First-principles data

The (10-10) surface of wurtzite BP (P63mc) (13.8 Å film) was studied in PBE+D3(BJ), where its CBM depth below vacuum equals 4.47 eV. Within PBEsol, ScZnAlO4 (R3m, #160) is found to have a formation energy per atom of -2.80 eV atom⁻¹. Within WC, the (001) surface of In2WO6 (P42/mnm) (4.8 Å film) is found to have a CBM depth below vacuum of 4.26 eV. A (11-20) slab of Sb (around 11 angstroms thick, outermost antimony swapped out for tin) was studied in PBEsol, where its average nearest-neighbor distance equals 2.936 Å, its height difference Δz between the highest and lowest atoms equals 8.543 Å and its first-neighbor distance from a substitutional site to the film's host atoms equals 2.944 Å.